* SnRb2F8 (C2/m): r2SCAN shifted to the HSE06 gap n (λ = 589 nm, E at 7° to c) 1.37, b-axis refractive index at 589 nm 1.37, refractive index n for 589 nm light polarised nearly normal to the b–c plane 1.47
* Nb4Sr5O15 (P-3m1): r2SCAN shifted to the HSE06 gap real part of the refractive index at 589 nm with the electric field perpendicular to c 2.19, c-axis refractive index at 589 nm 2.09
* Bi2Ni4ZrHf2Sb2 (I-42m): r2SCAN shifted to the HSE06 gap real part of the refractive index at 589 nm with the electric field perpendicular to c 5.26, c-axis refractive index at 589 nm 5.28
* C26H32N2NiO2S4 (P-1): r2SCAN+rVV10 shifted to the HSE06 gap n (λ = 589 nm, E at 44° to c) 1.60, n (λ = 589 nm, E at 23° to a) 1.91, refractive index for 589 nm light polarised at an angle of 45° to the b-axis 1.96
* RbGeBr3 (R3m): r2SCAN+rVV10 shifted to the HSE06 gap real part of the refractive index at 589 nm with the electric field perpendicular to c 2.65, c-axis refractive index at 589 nm 2.62
* Sr7H12Cl2 (P-6): r2SCAN shifted to the HSE06 gap real part of the refractive index at 589 nm with the electric field perpendicular to c 1.92, c-axis refractive index at 589 nm 1.90
* BiCaRb (P4/nmm): r2SCAN+rVV10 shifted to the HSE06 gap real part of the refractive index at 589 nm with the electric field perpendicular to c 3.21, c-axis refractive index at 589 nm 3.41
* K3Pr2SmSe6 (C2/m): r2SCAN+rVV10 shifted to the HSE06 gap refractive index along c* at a wavelength of 589 nm 2.33, b-axis refractive index at 589 nm 2.52, na(589 nm) 2.52
* RbPuP2S7 (P21/c): r2SCAN shifted to the HSE06 gap n (λ = 589 nm, E at 5° to a) 2.08, b-axis refractive index at 589 nm 2.12, refractive index at 589 nm nearly normal to the ab plane 2.17
* Ca4ZrTi3Ge4O20 (P-1): r2SCAN shifted to the HSE06 gap n (λ = 589 nm, E at 30° to a) 1.93, n (λ = 589 nm, E at 58° to c) 1.95, refractive index for 589 nm light polarised at an angle of 33° to the b-axis 2.09
* Mo2CeO8 (P-3m1): r2SCAN+rVV10 shifted to the HSE06 gap real part of the refractive index at 589 nm with the electric field perpendicular to c 2.24, c-axis refractive index at 589 nm 2.19
* TaAc3O7 (Cmcm): r2SCAN shifted to the HSE06 gap na(589 nm) 2.07, b-axis refractive index at 589 nm 2.05, c-axis refractive index at 589 nm 2.04
* SrPuCl4 (C2/c): r2SCAN+rVV10 shifted to the HSE06 gap b-axis refractive index at 589 nm 1.91, refractive index along a* (λ = 589 nm) 1.94, c-axis refractive index at 589 nm 2.66
* Nb4AmNaO12 (I4/mmm): r2SCAN shifted to the HSE06 gap real part of the refractive index at 589 nm with the electric field perpendicular to c 2.26, c-axis refractive index at 589 nm 2.27
* RaLuSi4N7 (P63mc): r2SCAN shifted to the HSE06 gap real part of the refractive index at 589 nm with the electric field perpendicular to c 2.20, c-axis refractive index at 589 nm 2.21
* CuCrW2O8 (C2/c): r2SCAN+U shifted to the HSE06 gap b-axis refractive index at 589 nm 3.13, n (λ = 589 nm, E at 17° to c) 3.47, n (λ = 589 nm, E at 16° to a) 3.95
* Zr2Te4O11Br2 (P-1): r2SCAN+rVV10 shifted to the HSE06 gap refractive index for 589 nm light polarised at an angle of 27° to the b-axis 2.09, n (λ = 589 nm, E at 41° to a) 2.20, n (λ = 589 nm, E at 53° to a) 2.35
* AmCaLi6O6 (P-31c): r2SCAN shifted to the HSE06 gap real part of the refractive index at 589 nm with the electric field perpendicular to c 1.84, c-axis refractive index at 589 nm 1.91
* CePb2F8 (C2/m): r2SCAN+rVV10 shifted to the HSE06 gap b-axis refractive index at 589 nm 1.92, n (λ = 589 nm, E at 54° to c) 1.97, n (λ = 589 nm, E at 34° to a) 2.02
* Pb2CdO2IBr (Cm): r2SCAN+rVV10 shifted to the HSE06 gap n (λ = 589 nm, E at 49° to c) 2.36, b-axis refractive index at 589 nm 2.45, n (λ = 589 nm, E at 16° to a) 2.49
* CrCl3 (C2/m): r2SCAN+U+rVV10 shifted to the HSE06 gap refractive index along c* at a wavelength of 589 nm 1.99, na(589 nm) 2.08, b-axis refractive index at 589 nm 2.08 [experimental value: refractive index 2 (at 589 nm, only one index listed)]
* WCrCa2O6 (P-1): r2SCAN+U shifted to the HSE06 gap n (λ = 589 nm, E at 36° to a) 2.36, n (λ = 589 nm, E at 37° to c) 2.41, refractive index for 589 nm light polarised at an angle of 39° to the b-axis 2.49
* CrInCl4 (C2/c): r2SCAN+U+rVV10 shifted to the HSE06 gap b-axis refractive index at 589 nm 2.17, n (λ = 589 nm, E at 25° to a) 2.18, n (λ = 589 nm, E at 49° to c) 2.23
* CsYMgI6 (P312): r2SCAN shifted to the HSE06 gap with spin–orbit coupling real part of the refractive index at 589 nm with the electric field perpendicular to c 1.94, c-axis refractive index at 589 nm 1.91
* RuCuO3F (P-1): r2SCAN shifted to the HSE06 gap refractive index for 589 nm light polarised at an angle of 20° to the b-axis 2.89, n (λ = 589 nm, E at 24° to a) 3.37, n (λ = 589 nm, E at 15° to c) 3.48
* RhKIO6 (P312): r2SCAN shifted to the HSE06 gap real part of the refractive index at 589 nm with the electric field perpendicular to c 2.75, c-axis refractive index at 589 nm 1.92
* InMgLaSe3 (Cmcm): r2SCAN+rVV10 shifted to the HSE06 gap na(589 nm) 3.00, b-axis refractive index at 589 nm 2.93, c-axis refractive index at 589 nm 2.81
* RbNaPuS3 (P21/m): r2SCAN+rVV10 shifted to the HSE06 gap n (λ = 589 nm, E at 33° to c) 2.15, n (λ = 589 nm, E at 33° to a) 2.77, b-axis refractive index at 589 nm 2.81
* CrTl3Rb3Cl8 (C2/m): r2SCAN+U+rVV10 shifted to the HSE06 gap n (λ = 589 nm, E at 54° to c) 1.70, n (λ = 589 nm, E at 19° to a) 1.73, b-axis refractive index at 589 nm 1.74
* C3H16Cd2N2O14S3 (P-1): r2SCAN+rVV10 shifted to the HSE06 gap n (λ = 589 nm, E at 29° to a) 1.61, n (λ = 589 nm, E at 48° to c) 1.62, n (λ = 589 nm, E at 52° to c) 1.62
* Cd2Zn2Te3Se (C2): r2SCAN+rVV10 shifted to the HSE06 gap n (λ = 589 nm, E at 13° to a) 2.97, b-axis refractive index at 589 nm 3.00, n (λ = 589 nm, E at 14° to c) 3.00
* MoZnCa2O6 (R3): r2SCAN shifted to the HSE06 gap real part of the refractive index at 589 nm with the electric field perpendicular to c 2.32, c-axis refractive index at 589 nm 2.28